DFT results

When the point defect F_C in 3C-SiC (F-43m) (spin-polarized, total moment 0 μB at charge state +3 and 1 μB at charge state +2) is calculated with HSE06 (remark: such values missed their lab check), the photoluminescence linewidth at 0 K for recombination of a conduction-band electron with the defect in charge state +3 is 0.27 eV and the luminescence band width at 0 K for capture of a hole by the defect with charge +2 is 0.30 eV.